Simulation summary

PbP2N4 (Ama2), temperature: 300 by r²SCAN -> average LTC at 300 K excluding isotope scattering, from r2SCAN Boltzmann transport calculations 13.52 W/m·K, four-phonon scattering fraction for heat-carrying modes at 300 K from the Boltzmann transport equation with r2SCAN 7.9 %, Λ at κ_cum/κ_L = 0.5 (r2SCAN phonon BTE, 300 K) 32.3 nm
hexagonal RaNbO₃ (P6₃/mmc) by r2SCAN, for the best-conducting or the mean polarisation -> energy of the lowest-lying plasmon mode for the most conducting or the mean polarization 1.91 eV
monoclinic Pr₂ZnNiO₆ (P2₁/c), element: Ni by r2SCAN, harmonic -> lowest Γ-point optical phonon frequency (r2SCAN, negative if imaginary) 69 cm-1, maximum Γ-point phonon frequency ω_max (r²SCAN, no non-analytic term correction) 652 cm-1, lowest r2SCAN phonon frequency at zone-boundary points q = G/2 (negative if imaginary) 53 cm-1, r2SCAN most negative phonon frequency (0 if no imaginary modes) 0 cm-1, maximum phonon energy ħω_max (r²SCAN) 673 cm-1, ⟨ω_ph⟩ (r2SCAN) 329 cm-1
triclinic Al₆(C₃H₈N₆)F₂₀·2H₂O (P1) by r2SCAN+rVV10 -> elastic shear modulus 32 GPa, modulus of elasticity in tension 74 GPa
rhombohedral Ca₂Al₃C₄ (R-3m), gap: HSE06, wavelength: 207, period: 100, width: 30, height: 150 by r2SCAN with the gap of HSE06, with independent particles -> real part of the film's complex refractive index at 207 nm 2.64, imaginary part of the film's refractive index at 207 nm 1.43
tetragonal HfZnGa₂ (001) surface (I4/mmm) by GGA-PBEsol -> γ_surf 1.50 J m-2
orthorhombic SrCaZr₂O₆ (Pmc2₁) by r²SCAN -> bulk modulus 160 GPa
tetragonal SrLu₂H₄O₂ (I4/mmm) by r²SCAN -> bulk modulus 80 GPa
cubic Ca₂Y₆SbSe₇ (Fm-3m) by r²SCAN -> magnetic moment 0.00 μ_B/atom
rhombohedral CaHf(BO₃)₂ (R-3) by G0W0 with spin-orbit coupling -> computed band gap E_g 8.26 eV
tetragonal HfGeVN₄ (P4₁22) by r²SCAN -> largest site-resolved magnetic moment 0.68 Bohr magnetons, magnetic polarization J 0.00 T, magnitude of the spin polarisation P at the Fermi energy 0.00 %, ferromagnetic stabilization energy relative to the lowest competing magnetic order -34.6 meV per magnetic atom
monoclinic Hf₂TiO₆ (P2₁/c) by r²SCAN -> electronic dielectric constant 5.08, minimum optical phonon frequency at q = 0 56 cm-1, maximum zone-center phonon frequency with LO-TO splitting 833 cm-1